| Formula | Symmetry | Case | Theory | Remark | Result | measured |
|---|---|---|---|---|---|---|
| orthorhombic VSn₂ | Fddd, orthorhombic | - | DFT-PBEsol | - | heat of formation -0.11 eV/atom | - |
| CeTm2O4 | R-3m | - | r²SCAN+U | 4f moments left out | largest local moment 0.98 Bohr magnetons; magnetization 0.00 T; magnitude of the spin polarisation P at the Fermi energy 0.00 %; energetic preference for ferromagnetism over the lowest-lying alternative ordering -15 meV per magnetic atom | - |
| monoclinic SrCaScRuO₆ | P2₁, monoclinic | (0 0 1) face | DFT (r2SCAN) | - | ionization potential 4.43 eV | - |
| orthorhombic GeSi₂Te₅ | Cmcm, orthorhombic | - | r²SCAN+rVV10 | - | mass density 4.80 g cm⁻³; signed distance to the hull of all other phases (positive above) 46 meV/atom; cohesive energy of the solid 3.31 eV/atom; DOS at the Fermi level 0.07 per eV per atom | - |
| tetragonal KSr₅Ti₄V₂N₁₂ | P4mm, tetragonal | - | DFT-PBEsol | - | B0 122 GPa | - |
| orthorhombic ScFeAl | Imma, orthorhombic | - | DFT (r2SCAN) | - | largest local moment 2.45 Bohr magnetons; magnetization 0.39 T; magnitude of the spin polarisation P at the Fermi energy 31 %; energetic preference for ferromagnetism over the lowest-lying alternative ordering 33 meV per magnetic atom | - |
| BaGa2TiO6 | P21/c | - | DFT (r2SCAN) | - | mass density 5.10 g cm⁻³; signed distance to the hull of all other phases (positive above) 22 meV/atom; cohesive energy of the solid 5.67 eV/atom | - |
| SrRhAs | P213 | no spin | r²SCAN+rVV10 | - | mass density 6.42 g cm⁻³; cohesive energy of the solid 4.60 eV/atom; DOS at the Fermi level 0.225 per eV per atom | - |
| triclinic MgMn₂MoO₆ | P1, triclinic | - | r²SCAN+U | - | mass density 4.94 g cm⁻³; signed distance to the hull of all other phases (positive above) 48 meV/atom | - |
| cubic Ba₂LaPaO₆ | Fm-3m, cubic | - | DFT (r2SCAN) | - | volume 18.5 Å^3/atom | - |
| monoclinic Ge₃Se₄ | C2/m, monoclinic | - | r²SCAN+rVV10 | - | mass density 4.71 g cm⁻³; signed distance to the hull of all other phases (positive above) 32 meV/atom; cohesive energy of the solid 3.52 eV/atom | - |
| monoclinic iron(II) oxide (FeO) | C2/m, monoclinic | - | DFT (r2SCAN) | - | heat of formation -1.26 eV/atom | FeO (Fm-3m): formation enthalpy = -64.3 kcal/mol (291 K) |